DFT results

Task: estimate the r²SCAN result for SrCaSi2N4 (P2221).
Answer: magnetization M 0.0 μ_B/atom

Q: What does r²SCAN give for NaMgPO4 (P21/c)?
A: The formation energy from the elements is -2.6 eV/atom.

Task: estimate the r2SCAN+rVV10 result for CsLi2Au3S3 (Pmma).
Answer: formation energy from the elements -0.8 eV/atom

Q: What does PBE give for NiSc (Pm-3m)?
A: The bulk modulus B_0 is 109 GPa.

Task: estimate the DD-RSH-CAM with spin-orbit coupling result for Sn2Rb2O3 (R-3m).
Answer: calculated band gap 2.1 eV

Task: estimate the r2SCAN+rVV10 result for Co2BiRbO6 (P312) (NSP calculation).
Answer: density 5.46 g cm⁻³ and atomisation energy per atom 4.40 eV/atom

Q: What does r²SCAN give for Cr4Sr5O9 (Immm)?
A: The density is 5.22 g cm⁻³.

Measurements on FeBaO3 (perovskite type) find a density of 6.303 g/cm³ (X-ray cell volume).
Q: What does PBE+U give for FeBaO3 (R3m)?
A: The density is 5.92 g cm⁻³.

Q: What does r2SCAN+rVV10 give for PbZr3Hf2Sb3 (Cmcm)?
A: The calculated band gap is 0.0 eV.

Task: estimate the r²SCAN result for ZnBa2O2Cl2 (I4/mmm).
Answer: formation energy from the elements -2.5 eV/atom

Q: What does PBE with spin-orbit coupling, self-consistent give for Fe2MnTa3 (P4/mmm)?
A: The self-consistent PBE magnetocrystalline anisotropy constant K is 2.30 MJ/m³ and the magnetic anisotropy energy (MAE) per magnetic atom from self-consistent PBE calculations is 0.614 meV.

Task: estimate the r2SCAN+U result for Ni5O8 (R-3m).
Answer: atomic volume 10 Å³ per atom